Simulation summary

r²SCAN+rVV10 gives Sn4Cu3Co in P-3m1, No. 164 an average volume per atom of 17.8 Å³ per atom.
PBEsol+D3(BJ) predicts that C10H8N2 in P21/c, No. 14 (at 4.5 GPa) has a hole effective mass (harmonic mean over directions) of 2.344 mₑ.